Simulation summary

amorphous zirconium yttrium hafnium titanium oxide (Zr0.4Y0.27Hf0.24Ti0.09O1.865) was studied in r²SCAN (remark: a learned potential made the glass), where its static dielectric constant equals 21.340.
amorphous Si56C44 at 2.342 g/cm³ was studied in r²SCAN (remark: a learned potential made the glass), where its static dielectric constant equals 14.120.
amorphous tin gallium zinc indium oxide (Sn0.3Ga0.27Zn0.23In0.2O1.535) was studied in r²SCAN (remark: a learned potential made the glass), where its static dielectric constant equals 13.245.
Within r²SCAN, amorphous titanium niobium tantalum oxide (Ti0.51Nb0.35Ta0.14O2.245) (remark: a learned potential made the glass) is found to have a static dielectric constant of 25.072.
amorphous lanthanum silicon aluminum zirconium oxide (La0.61Si0.22Al0.11Zr0.06O1.64) was studied in r²SCAN (remark: a learned potential made the glass), where its static dielectric constant equals 18.496.
Within r²SCAN, amorphous indium hafnium zinc tin oxide (In0.38Hf0.29Zn0.23Sn0.1O1.58) (remark: a learned potential made the glass) is found to have a static dielectric constant of 17.180.
amorphous tin zinc gallium oxide (Sn0.71Zn0.22Ga0.07O1.745) was studied in r²SCAN (remark: a learned potential made the glass), where its static dielectric constant equals 14.129.
Within r²SCAN, amorphous Si64Ca23B13 oxide (remark: a learned potential made the glass) is found to have a static dielectric constant of 5.669.